Calculations on the reaction Hf(PEt3)* + 4 Cl* → Hf vacancy + HfCl4(PEt3)(g) at a top Hf atom (originally bonded to 4 O and 3 Cl) on chlorinated monoclinic HfO2(-111), with 9.2 Cl per nm² (1.31 nm² cell) with rev-vdW-DF2//r2SCAN+rVV10 (remark: not checked against measurements; a state may be metastable; includes the strain of a crowded layer; may include a rearrangement of the surface) yield an etch product desorption energy of 1.51 eV. With HSE06-D3(BJ)//r2SCAN+rVV10, we obtain for the reaction Li(py)* + F* → Li vacancy + LiF(py)(g) (py = pyridine) at a top Li atom (originally bonded to 5 F) on LiF (100) (1.18 nm² supercell) (remark: not checked against measurements) an etch product desorption energy of 3.86 eV. Calculations on the reaction Al(py)2* + 3 F* → Al vacancy + AlF3(py)2(g) (py = pyridine) at a top Al atom (originally bonded to 5 F) on α-AlF3(01-12) at its fivefold site (1.92 nm² cell) with r2SCAN+rVV10 (remark: not checked against measurements; a state may be metastable) yield an etch product desorption energy of 4.29 eV. Calculations on the reaction La(NH3)2* + 3 F* → La vacancy + LaF3(NH3)2(g) at a top La atom (originally bonded to 9 F) on LaF3 (0001) (1.33 nm² supercell) with rev-vdW-DF2//r2SCAN+rVV10 (remark: not checked against measurements; a state may be metastable) yield an etch product desorption energy of 4.56 eV. Calculations on the reaction Ga(acac)* + 2 F* → Ga vacancy + GaF2(acac)(g) at a top Ga atom (originally bonded to 5 F) on GaF3(01-12), fivefold site (2.01 nm² supercell) with rev-vdW-DF2//r2SCAN+rVV10 (remark: not checked against measurements) yield an etch product desorption energy of 3.83 eV. With rev-vdW-DF2//r2SCAN+rVV10, we obtain for the reaction Ru(CO)3* → Ru(CO)3(g) at the added Ru atom (originally bonded to 3 Ru) on adatom on Ru(0001) (1.57 nm² supercell) (remark: not checked against measurements; a state may be metastable; its electronic state is in doubt) an etch product desorption energy of 3.81 eV. With HSE06-D3(BJ)//r2SCAN+rVV10, we obtain for the reaction ZrI4* → Zr vacancy + ZrI4(g) at a top Zr atom (originally bonded to 6 F) on (100) surface of β-ZrF4 (1.54 nm² supercell) (remark: not checked against measurements) an etch product desorption energy of 1.57 eV. Calculations on the reaction In(Me2amd)3* → In vacancy + In(Me2amd)3(g) (Me2amd = N,N'-dimethylacetamidinate) at a top In atom (originally bonded to 6 F) on InF3(01-12) (1.17 nm² cell) with HSE06-D3(BJ)//r2SCAN+rVV10 (remark: not checked against measurements; a state may be metastable; crowded by its periodic images) yield an etch product desorption energy of 3.81 eV. Calculations on the reaction Sn(acac)2* + 2 F* → Sn vacancy + SnF2(acac)2(g) at a top Sn atom (originally bonded to 6 F) on SnF4 (001) (1.65 nm² supercell) with r2SCAN+rVV10 (remark: not checked against measurements) yield an etch product desorption energy of 4.00 eV. Calculations on the reaction AlBr3* → Al vacancy + AlBr3(g) at a top Al atom (originally bonded to 4 F and 2 O) on amorphous AlOF (in a rebuilt form of the surface, 1.39 nm² cell) with rev-vdW-DF2//r2SCAN+rVV10 (remark: not checked against measurements; a state may be metastable; one site of one small amorphous model) yield an etch product desorption energy of 3.60 eV. With RPBE//r2SCAN+rVV10, we obtain for the reaction AlH* + 2 F* → Al vacancy + AlHF2(g) at a top Al atom (originally bonded to 3 O and 3 F) on fluorinated α-Al2O3(0001) with 15.3 F/nm² (1.37 nm² supercell) (remark: not checked against measurements) an etch product desorption energy of 2.19 eV. Calculations on the reaction Zr(OCH3)3* + F* → Zr vacancy + ZrF(OCH3)3(g) at a top Zr atom (originally bonded to already come out onto the surface, 6.4 Å from its site, and has 6 F) on ZrO2(-111) (monoclinic, fluorinated surface, 18.0 F/nm²) (reconstructed surface, 1.33 nm² cell) with RPBE//r2SCAN+rVV10 (remark: not checked against measurements; includes a rearrangement of the surface; the surface has many rebuilt forms, and lower ones may exist; the surface is metastable, as it has a lower form) yield an etch product desorption energy of -1.18 eV. Calculations on the reaction YH2* + F* → Y vacancy + YH2F(g) at a top Y atom (originally bonded to 8 F) on YF3 (010) (1.66 nm² supercell) with HSE06-D3(BJ)//r2SCAN+rVV10 (remark: not checked against measurements) yield an etch product desorption energy of 6.20 eV. Calculations on the reaction Rh(acac)2* → Rh(acac)2(g) at the added Rh atom (originally bonded to 3 Rh) on adatom on Rh(111) (1.55 nm² supercell) with rev-vdW-DF2//r2SCAN+rVV10 (remark: not checked against measurements; its electronic state is in doubt; r2SCAN+rVV10's magnetism here may be an artefact) yield an etch product desorption energy of 3.67 eV. Calculations on the reaction La(CH3)* + 2 Cl* → La vacancy + LaCl2(CH3)(g) at a top La atom (originally bonded to 8 Cl) on LaCl3 (10-10) (1.96 nm² supercell) with ωB97M-V//r2SCAN+rVV10 (remark: not checked against measurements) yield an etch product desorption energy of 5.24 eV. With rev-vdW-DF2//r2SCAN+rVV10, we obtain for the reaction Cu(acac)* + Cl* → Cu vacancy + CuCl(acac)(g) at a top Cu atom (originally bonded to 4 Cl) on CuCl2 (001) (1.67 nm² supercell) (remark: not checked against measurements; a lower magnetic state may exist; its electronic state is in doubt) an etch product desorption energy of 1.46 eV.